First-principles data

We ran r²SCAN on the Mg-H pair (Mg_Si–H_i) in 4H-carborundum (k-type Si site, M = 2 μB (q = +1), M = 1 μB (q = 0), metastable structure at q = +1) (remark: one charge would lose its carrier to a band; this method missed its lab check) and found that its (+/0) thermodynamic transition level above the valence band edge is 0.00 eV and its (+/0) thermodynamic transition level below the conduction band edge is 2.61 eV. When the In-In pair (In_Si–In_Si) in elemental silicon (total magnetization (μB): 0 for q = 0, 1 for q = -1) is calculated with HSE, the (0/−) thermodynamic transition level above the valence band edge is 0.80 eV and the (0/−) thermodynamic transition level below the conduction band edge is 0.33 eV. We ran r²SCAN on the Mg-Y pair (Mg_Hf–Y_Hf) in hafnium(IV) oxide (Pca21, no. 29) (minimum-energy configuration at every charge state) (remark: the pair may not be bound; its two charges lie on unlike sites or axes; not checked against measurements) and found that its (−/3−) thermodynamic transition level above the valence band edge is 0.77 eV, its pressure derivative of the (-1/-3) level position above the valence-band maximum is 10 meV/GPa and its pressure derivative of the (-1/-3) level depth below the conduction-band minimum is 1 meV/GPa.